Calculated properties

* polar Pca2₁ phase of HfO2 with 3.12 cat.% Be and compensating vacancies on 1.56% of O sites, stress-free, one quasi-random Hf31BeO63 cell, uniform polarization reversal with the polar and spacer layers swapping roles: DFT-r2SCAN (remark: not checked against measurements) energy difference between the reversed and initial states at fixed dopant positions -2.3 meV per formula unit, Ps along c (ΔP/2) 45.7 μC/cm2
* Hf0.25Zr0.75O2, polar orthorhombic Pca21 structure, O sublattice 6.25% vacant with no charge compensation, stress-free, one quasi-random Zr24Hf8O60 cell, uniform polarization reversal through the tetragonal structure: DFT-r2SCAN (remark: not checked against measurements; an electronic state is unsure) energy difference between the reversed and initial states at fixed dopant positions 11.5 meV per formula unit
* polar orthorhombic (Pca21) Hf0.5Zr0.5O2 with Si on 6.25% of the cation sites, (111) film at -2% biaxial strain, one quasi-random Hf15Zr15Si2O64 cell, uniform polarization reversal through the tetragonal structure: r2SCAN+rVV10 (remark: not checked against measurements; the tetragonal structure is distorted) energy difference between the reversed and initial states at fixed dopant positions 5.1 meV per formula unit, Ps along c (ΔP/2) 40.3 μC/cm2, spontaneous polarization along the film normal 24.2 μC/cm2
* HfO2, polar orthorhombic Pca21 structure, O sublattice 1.56% vacant with no charge compensation, stress-free, Hf32O63 cell, uniform polarization reversal with the polar and spacer layers swapping roles: DFT-r2SCAN (remark: not checked against measurements) energy difference between the reversed and initial states at fixed dopant positions 8.4 meV per formula unit, Ps along c (ΔP/2) 52.5 μC/cm2
* Lu/Nb co-substituted Pca2₁ HfO2 (Lu on 6.25% of cation sites, Nb on 6.25% of cation sites), stress-free, one quasi-random Hf28Lu2Nb2O64 cell, uniform polarization reversal with the polar and spacer layers swapping roles: DFT-r2SCAN (remark: not checked against measurements) energy difference between the reversed and initial states at fixed dopant positions -1.0 meV per formula unit, Ps along c (ΔP/2) 52.1 μC/cm2
* Pca2₁ HfO2 with 3.12% Ta on cation sites and 1.56% N on anion sites, stress-free, one quasi-random Hf31TaO63N cell, uniform polarization reversal with the polar and spacer layers swapping roles: DFT-r2SCAN (remark: not checked against measurements) energy difference between the reversed and initial states at fixed dopant positions 4.5 meV per formula unit, Ps along c (ΔP/2) 52.4 μC/cm2
* Ca/Mo co-substituted Pca2₁ HfO2 (Ca on 6.25% of cation sites, Mo on 6.25% of cation sites), stress-free, one quasi-random Hf28Ca2Mo2O64 cell, uniform polarization reversal with the polar and spacer layers swapping roles: DFT (LDA) (remark: not checked against measurements) energy difference between the reversed and initial states at fixed dopant positions -3.4 meV per formula unit, Ps along c (ΔP/2) 56.9 μC/cm2
* In/Nb co-substituted Pca2₁ ZrO2 (In on 6.25% of cation sites, Nb on 6.25% of cation sites), stress-free, one quasi-random Zr28In2Nb2O64 cell, uniform polarization reversal with the polar and spacer layers swapping roles: DFT (LDA) (remark: not checked against measurements) energy difference between the reversed and initial states at fixed dopant positions 1.5 meV per formula unit, Ps along c (ΔP/2) 56.6 μC/cm2
* polar Pca2₁ phase of Hf0.5Zr0.5O2 with 3.12 cat.% Pb and compensating vacancies on 1.56% of O sites, stress-free, one quasi-random Zr16Hf15PbO63 cell, uniform polarization reversal with the polar and spacer layers swapping roles: DFT-r2SCAN (remark: not checked against measurements) energy difference between the reversed and initial states at fixed dopant positions 23.1 meV per formula unit, Ps along c (ΔP/2) 47.7 μC/cm2
* polar orthorhombic (Pca21) Hf0.75Zr0.25O2 with uncompensated vacancies on 4.69% of the O sites, stress-free, one quasi-random Hf24Zr8O61 cell, uniform polarization reversal with the polar and spacer layers swapping roles: r2SCAN+rVV10 (remark: not checked against measurements; an electronic state is unsure; a structure wasn't relaxed in its final electronic state) energy difference between the reversed and initial states at fixed dopant positions 10.1 meV per formula unit
* polar Pca2₁ phase of ZrO2 with 6.25 cat.% Sc and compensating vacancies on 1.56% of O sites, (111) film at +3% biaxial strain, one quasi-random Zr30Sc2O63 cell, uniform polarization reversal through the tetragonal structure: r2SCAN+rVV10 (remark: not checked against measurements; the polar phase is strongly distorted; the tetragonal structure is distorted) energy difference between the reversed and initial states at fixed dopant positions 10.1 meV per formula unit, Ps along c (ΔP/2) 37.8 μC/cm2, spontaneous polarization along the film normal 21.2 μC/cm2
* polar orthorhombic (Pca21) HfO2 with C on 6.25% of the cation sites, stress-free, one quasi-random Hf30C2O64 cell, uniform polarization reversal with oxygen crossing the cation planes, through Pbcm: DFT (LDA) (remark: not checked against measurements) energy difference between the reversed and initial states at fixed dopant positions 0.0 meV per formula unit, Ps along c (ΔP/2) 72.1 μC/cm2
* polar Pca2₁ phase of Hf0.5Zr0.5O2 with 6.25 cat.% Gd and compensating vacancies on 1.56% of O sites, (001) film at +3% biaxial strain, one quasi-random Hf15Zr15Gd2O63 cell, uniform polarization reversal through the tetragonal structure: DFT-PBEsol (remark: not checked against measurements; the tetragonal structure is no minimum here, so the path may pass by others) energy difference between the reversed and initial states at fixed dopant positions 16.2 meV per formula unit, Ps along c (ΔP/2) 37.4 μC/cm2
* HfO2, polar orthorhombic Pca21 structure, O sublattice 3.12% vacant with no charge compensation, (001) film at 0% biaxial strain, Hf32O62 cell, uniform polarization reversal with the polar and spacer layers swapping roles: DFT-PBEsol (remark: not checked against measurements) energy difference between the reversed and initial states at fixed dopant positions 13.1 meV per formula unit, Ps along c (ΔP/2) 55.2 μC/cm2
* polar Pca2₁ phase of HfO2 with 3.12 cat.% Ba and compensating vacancies on 1.56% of O sites, stress-free, one quasi-random Hf31BaO63 cell, uniform polarization reversal with the polar and spacer layers swapping roles: DFT-PBEsol (remark: not checked against measurements) energy difference between the reversed and initial states at fixed dopant positions 27.2 meV per formula unit, Ps along c (ΔP/2) 49.3 μC/cm2
* polar orthorhombic (Pca21) HfO2 with Ca on 3.12% of the cation sites and compensating vacancies on 1.56% of the O sites, (001) film at +3% biaxial strain, one quasi-random Hf31CaO63 cell, uniform polarization reversal through the tetragonal structure: DFT (LDA) (remark: not checked against measurements; the tetragonal structure is no minimum here, so the path may pass by others) energy difference between the reversed and initial states at fixed dopant positions 10.3 meV per formula unit, Ps along c (ΔP/2) 42.9 μC/cm2
* polar orthorhombic (Pca21) Hf0.5Zr0.5O2 with Ga on 6.25% of the cation sites and compensating vacancies on 1.56% of the O sites, (001) film at 0% biaxial strain, one quasi-random Hf15Zr15Ga2O63 cell, uniform polarization reversal with the polar and spacer layers swapping roles: DFT-r2SCAN (remark: not checked against measurements) energy difference between the reversed and initial states at fixed dopant positions 19.9 meV per formula unit, Ps along c (ΔP/2) 42.9 μC/cm2
* Y/Nb co-substituted Pca2₁ HfO2 (Y on 3.12% of cation sites, Nb on 3.12% of cation sites), stress-free, one quasi-random Hf30YNbO64 cell, uniform polarization reversal with the polar and spacer layers swapping roles: DFT (LDA) (remark: not checked against measurements) energy difference between the reversed and initial states at fixed dopant positions 0.2 meV per formula unit, Ps along c (ΔP/2) 56.7 μC/cm2
* polar orthorhombic (Pca21) Hf0.5Zr0.5O2 with Ge on 6.25% of the cation sites, (111) film at 0% biaxial strain, one quasi-random Hf15Zr15Ge2O64 cell, uniform polarization reversal with the polar and spacer layers swapping roles: r2SCAN+rVV10 (remark: not checked against measurements) energy difference between the reversed and initial states at fixed dopant positions 0.1 meV per formula unit, Ps along c (ΔP/2) 44.5 μC/cm2, spontaneous polarization along the film normal 26.0 μC/cm2
* Y/Ta co-substituted Pca2₁ ZrO2 (Y on 6.25% of cation sites, Ta on 6.25% of cation sites), (001) film at 0% biaxial strain, one quasi-random Zr28Y2Ta2O64 cell, uniform polarization reversal through the tetragonal structure: DFT (LDA) (remark: not checked against measurements) energy difference between the reversed and initial states at fixed dopant positions -3.6 meV per formula unit, Ps along c (ΔP/2) 55.7 μC/cm2
* polar orthorhombic (Pca21) ZrO2 with Al on 3.12% of the cation sites and Ta on 3.12% of the cation sites, stress-free, one quasi-random Zr30AlTaO64 cell, uniform polarization reversal with the polar and spacer layers swapping roles: r2SCAN+rVV10 (remark: not checked against measurements) energy difference between the reversed and initial states at fixed dopant positions -2.1 meV per formula unit, Ps along c (ΔP/2) 50.6 μC/cm2
* polar orthorhombic (Pca21) HfO2 with Ce on 6.25% of the cation sites, (111) film at 0% biaxial strain, one quasi-random Hf30Ce2O64 cell, uniform polarization reversal with the polar and spacer layers swapping roles: DFT-r2SCAN (remark: not checked against measurements) energy difference between the reversed and initial states at fixed dopant positions 0.0 meV per formula unit, Ps along c (ΔP/2) 49.4 μC/cm2
* polar orthorhombic (Pca21) HfO2 with V on 12.5% of the cation sites and compensating vacancies on 3.12% of the cation sites, stress-free, one quasi-random Hf27V4O64 cell, uniform polarization reversal with the polar and spacer layers swapping roles: DFT (LDA) (remark: not checked against measurements) energy difference between the reversed and initial states at fixed dopant positions 18.2 meV per formula unit, Ps along c (ΔP/2) 48.0 μC/cm2
* La/Nb co-substituted Pca2₁ HfO2 (La on 3.12% of cation sites, Nb on 3.12% of cation sites), stress-free, one quasi-random Hf30LaNbO64 cell, uniform polarization reversal with the polar and spacer layers swapping roles: DFT-r2SCAN (remark: not checked against measurements) energy difference between the reversed and initial states at fixed dopant positions 0.9 meV per formula unit, Ps along c (ΔP/2) 51.1 μC/cm2
* polar orthorhombic (Pca21) Hf0.5Zr0.5O2 with Ti on 6.25% of the cation sites, (001) film at +3% biaxial strain, one quasi-random Hf15Zr15Ti2O64 cell, uniform polarization reversal through the tetragonal structure: DFT-PBEsol (remark: not checked against measurements; the tetragonal structure is no minimum here, so the path may pass by others) energy difference between the reversed and initial states at fixed dopant positions 2.6 meV per formula unit, Ps along c (ΔP/2) 38.1 μC/cm2
* Pca2₁ Hf0.5Zr0.5O2 with 6.25% La on cation sites and 3.12% F on anion sites, stress-free, one quasi-random Hf15Zr15La2O62F2 cell, uniform polarization reversal with the polar and spacer layers swapping roles: DFT-r2SCAN (remark: not checked against measurements) energy difference between the reversed and initial states at fixed dopant positions 30.8 meV per formula unit, Ps along c (ΔP/2) 46.8 μC/cm2
* polar orthorhombic (Pca2_1) HfO2, Al on 6.25% of cation sites, Si on 3.12% of cation sites, compensating O vacancies on 1.56% of O sites, stress-free, one quasi-random Hf29Al2SiO63 cell, uniform polarization reversal with the polar and spacer layers swapping roles: DFT-r2SCAN (remark: not checked against measurements) energy difference between the reversed and initial states at fixed dopant positions 18.1 meV per formula unit, Ps along c (ΔP/2) 34.1 μC/cm2
* Y/Ta co-substituted Pca2₁ Hf0.5Zr0.5O2 (Y on 6.25% of cation sites, Ta on 6.25% of cation sites), stress-free, one quasi-random Hf14Zr14Y2Ta2O64 cell, uniform polarization reversal with the polar and spacer layers swapping roles: DFT-r2SCAN (remark: not checked against measurements) energy difference between the reversed and initial states at fixed dopant positions -2.5 meV per formula unit, Ps along c (ΔP/2) 51.3 μC/cm2
* polar orthorhombic (Pca21) ZrO2 with La on 6.25% of the cation sites and Nb on 6.25% of the cation sites, stress-free, one quasi-random Zr28La2Nb2O64 cell, uniform polarization reversal through the tetragonal structure: r2SCAN+rVV10 (remark: not checked against measurements) energy difference between the reversed and initial states at fixed dopant positions -5.8 meV per formula unit, Ps along c (ΔP/2) 51.3 μC/cm2
* Y/Ta co-substituted Pca2₁ Hf0.5Zr0.5O2 (Y on 12.5% of cation sites, Ta on 12.5% of cation sites), stress-free, one quasi-random Hf12Zr12Y4Ta4O64 cell, uniform polarization reversal with the polar and spacer layers swapping roles: DFT (LDA) (remark: not checked against measurements) energy difference between the reversed and initial states at fixed dopant positions -7.2 meV per formula unit, Ps along c (ΔP/2) 55.6 μC/cm2
* polar Pca2₁ phase of Hf0.5Zr0.5O2 with 6.25 cat.% Sb and compensating vacancies on 1.56% of O sites, stress-free, one quasi-random Hf15Zr15Sb2O63 cell, uniform polarization reversal with the polar and spacer layers swapping roles: DFT (LDA) (remark: not checked against measurements) energy difference between the reversed and initial states at fixed dopant positions 24.3 meV per formula unit, Ps along c (ΔP/2) 49.4 μC/cm2
* polar Pca2₁ phase of HfO2 with 3.12 cat.% Ni and compensating vacancies on 1.56% of O sites, stress-free, one quasi-random Hf31NiO63 cell, uniform polarization reversal with the polar and spacer layers swapping roles: DFT-r2SCAN (remark: not checked against measurements) energy difference between the reversed and initial states at fixed dopant positions 20.1 meV per formula unit, Ps along c (ΔP/2) 48.4 μC/cm2